Computed values

[optB88-vdW//rev-vdW-DF2] Ru(C2H4)Cp(CO)2 adsorbed on Ru(10-15) (remark: the same calculation in rev-vdW-DF2 missed its lab check; some starts fell apart, so it may be short-lived): formation energy (against Ru(s), CH4(g), H2O(g) and H2(g)) = 6.94 eV
[HSE06] amorphous InGaZnO4 (quenching rate = 3 K/ps) with one O atom replaced by Cl, EF = EC, μ = ½E(Cl2) and ½E(O2), site with original d(O–Ga) = 1.87 Å, d(O–Zn) = 2.06 Å, d(O–In) = 2.12 Å (remark: a learned potential made the glass; not checked against measurements; one site in one model): formation energy (charge +1) = 1.07 eV, formation energy (charge -1) = 2.58 eV
[rev-vdW-DF2] adsorbed AlCl2 on Mo(321) (remark: this method missed its lab check; some starts fell apart, so it may be short-lived): formation energy (against Al(s), HCl(g) and H2(g)) = -4.82 eV